## SeS7 (P1)
HSE06+D3(BJ) results
remark: doubtful: it includes the strain energy of another functional's geometry
enthalpy of mixing ΔH_mix with respect to pure C2221 selenium and C2221 sulfur: 10.28 meV atom⁻¹

## Se₃S (No. 1)
DFT-LDA results
remark: doubtful: it includes the strain energy of another functional's geometry
enthalpy of mixing ΔH_mix with respect to pure C2221 selenium and C2221 sulfur: 22.68 meV atom⁻¹